Simulation summary

rhombohedral BaGeF6 in R-3m, (11-20)-oriented surface, thickness t = 11.2 Å; vdW-DF-cx; conduction band minimum below the vacuum level: 3.5 eV
CdS, slab model of the (11-20) surface, approximately 8 Å thick; r2SCAN; conduction band minimum below the vacuum level: 4.1 eV
InAl4P3As2 in R3m, (11-20) surface, 6.0 Å film; PBE; conduction band minimum below the vacuum level: 4.9 eV
monoclinic In4TeSe2S in Cm, 2D slab, 2L; r²SCAN+D3(BJ) (remark: doubtful); conduction band minimum below the vacuum level: 4.2 eV
scheelite-type VYO4, (0 0 1)-oriented surface, thickness t = 8.3 Å; PBEsol; conduction band minimum below the vacuum level: 4.5 eV
monoclinic BiSbTe3 in P21/m, 2D slab, 2L; PBE0@PBE; conduction band minimum below the vacuum level: 4.0 eV
tetragonal AgLaOS in P4/nmm, (1 0 0)-oriented surface, thickness t = 4.1 Å; PBE; conduction band minimum below the vacuum level: 3.4 eV
WSSe, V_S[0] in a sheet, 36-site supercell; PBE (remark: doubtful); conduction band minimum below the vacuum level: 4.4 eV